First-principles data

BiIn4P3 in #215 by revTPSS => calculated band gap Eg 0.0 eV
As2B7N5 in #119 by MACE-MPA-0 (machine-learned potential) (remark: doubtful: it relaxed to a cell whose proportions differ from the given one's by over 8%) => volume per atom 8 Å3/atom
AsLa2Se in #123 by HSE06 hybrid DFT => compression modulus 74 GPa
strontium thorium silver sulfide Sr2ThAg2S5 in #12 by HSE06 hybrid DFT (remark: without LO-TO splitting) => highest phonon wavenumber at q = 0 (without LO–TO splitting) 299 cm-1
zirconium germanate in #65, at 6 GPa by HSE06 hybrid DFT => distance from germanium to the furthest atom in its first coordination sphere 1.941 Å, volume change -2.422 %
Se2SnTe2Zr in #6 by BEEF-vdW => volume per atom 33 Å3/atom
BIn2NP2 in #8, on the lattice of Ga2BNP2 by HSE06 hybrid DFT (remark: doubtful) => calculated Eg^dir 0.781 eV
CaYIr4 intermetallic in #216, +3% biaxial strain in the (001) plane by PET-OMat-S (machine-learned potential) => volume per atom 19 Å3/atom